{"formula": "rhombohedral Ce3K4NaO8", "sg": "R-3m", "xc": "r2SCAN+U", "formation energy [eV per atom]": -2.8}
{"formula": "orthorhombic Mn2O5Ta", "sg": "Cmcm", "xc": "r2SCAN+U", "mean atoms-in-molecules (AIM) basin volume for Mn [Å3]": 9.5, "mean atoms-in-molecules (AIM) basin volume for Ta [Å3]": 9.5, "mean atoms-in-molecules (AIM) basin volume for O [Å3]": 14.7}
{"formula": "rhombohedral Cu2O24P6SbTi3", "sg": "R3", "xc": "r2SCAN+U", "formation energy [eV per atom]": -2.4}
{"formula": "orthorhombic AgCu5S4", "sg": "Pmmn", "xc": "r2SCAN meta-GGA", "partial DOS of Ag 4d states at EF per eV and Ag atom": 0.13, "partial DOS of Cu 3d states at EF per eV and Cu atom": 0.35, "partial DOS of S 3p states at EF per eV and S atom": 0.54}